Computed values

[HSE06] La-Sc-Al compound LaScAl₂ (space group Fm-3m): calculated electronic band gap = 0.00 eV
[HSE06] In2Al4P3As3 (space group P3m1): calculated electronic band gap = 1.38 eV
[MS2] Pt-Zn-Cu compound PtZn₂Cu (space group Cmmm): calculated electronic band gap = 0.00 eV
[PBEsol] LiC₂HO₂ (space group P-1), ε_[100] = +1.5%, uniaxial: calculated electronic band gap = 3.14 eV
[r2SCAN] ordered CdS₀.₄Se₀.₆ (space group R3m), -0.5% (0001) biaxial strain: calculated electronic band gap = 1.05 eV
[DSH] Fr4ZnAsP (space group R3m): calculated electronic band gap = 1.39 eV
[HSE06+D3(BJ)] AsGaGeS (space group P3m1): calculated electronic band gap = 1.52 eV
[r2SCAN] Ta₃B₄ (tantalum boride) (space group Immm): calculated electronic band gap = 0.00 eV
[evGW0@r2SCAN] Sn₂Te₅ (tin telluride) (space group C2/m): calculated electronic band gap = 0.80 eV
[PBEsol] AgSnGaF6 (space group P312), at 5 GPa: calculated electronic band gap = 2.43 eV
[LDA] ordered K₀.₅Li₀.₅BeSb (space group P-3m1): calculated electronic band gap = 1.10 eV
[HSE06] MnCd₃Se₄ (manganese cadmium selenide) (space group P-42m), constrained to the MnHg₃Se₄ lattice: calculated electronic band gap = 1.81 eV
[DD-r2SCANH] Ga3AlN4 (space group P3m1), -2.4% biaxial strain in the (0001) plane: calculated electronic band gap = 4.26 eV [experiment: Al0.25Ga0.75N (alloy, amorphous): optical gap = 4.1 eV (film, from transmission cutoff near 300 nm, UV-visible transmission)]
[GW (G₀W₀@r2SCAN)] ordered Zn₀.₂Cd₀.₈S₀.₂Se₀.₈ (space group Imm2): calculated electronic band gap = 1.63 eV
[HISS] Zr2NiIn (space group P4/mmm): calculated electronic band gap = 0.00 eV
[MS1] CSi (space group P-6m2), ε_[0001] = -2%, uniaxial: calculated electronic band gap = 1.97 eV [experiment: unstrained CSi (4H, P63mc): band gap = 3.28 eV]
[PBEsol] ordered InAs₀.₂₅P₀.₂₅Sb₀.₅ (space group I-4), ε_[001] = -1%, uniaxial: calculated electronic band gap = 0.00 eV
[MGGAC] MgNOSc (space group P4/mmm): calculated electronic band gap = 1.59 eV
[HSE06+D3] BeSe (beryllium selenide) (space group P4/nmm), ε_[100] = -1%, uniaxial: calculated electronic band gap = 3.54 eV [experiment: unstrained BeSe (F-43m): band gap = 4.2 eV]
[HSE06] Al₅BN₆ (space group P31m), ε_[0001] = +1%, uniaxial: calculated electronic band gap = 5.99 eV
[HSE06] Cs4Mg2Cd2As3P (space group Fmm2): calculated electronic band gap = 1.29 eV
[evGW0@r2SCAN] ScSn₂NbO₆ (scandium tin niobium oxide) (space group Amm2): calculated electronic band gap = 4.01 eV
[LDA] Hf-Mn-Au compound HfMnAu₄ (space group P4/mmm), at 8 GPa: calculated electronic band gap = 0.00 eV
[PBEsol] KBe₄Sb₃ (potassium beryllium antimonide) (space group P4/mmm): calculated electronic band gap = 0.00 eV